Calculated properties

HSE06 on r2SCAN geometries run on wurtzite-structure CdSe (P6₃mc) with an In concentration of 1.1×10²¹ cm⁻³, i.e. 6.25% of the Cd replaced, periodic array of neutral dopants, at the undoped r2SCAN+rVV10 lattice, no spin-orbit coupling (remark: not checked against measurements) finished: mean energy of the In s level in the conduction band (above the valence band edge) = 2.85 eV, bottom of the In s level in the conduction band (above the valence band edge) = 2.85 eV, top of the In s level in the conduction band (above the valence band edge) = 2.85 eV, filling of the In s level in the conduction band = 0.0 %, share on In of the In s level in the conduction band = 37 %